Simulation summary

When Hf2Zr4C3N3 in C2/m is calculated with GGA-PBE, the enthalpy of formation is -1.40 eV per atom.